First-principles data

| Compound | Symmetry | Theory | E_f [eV per atom] |
|---|---|---|---|
| LaI | P63/mmc | r2SCAN+rVV10 | -1.29 |
| orthorhombic GaNiNb | Cmcm | r²SCAN | -0.42 |
| NaDyTi2O6 | Pmc21 | r²SCAN | -3.36 |
| orthorhombic ZrAgTe5 | Cmcm | r2SCAN+rVV10 | -0.44 |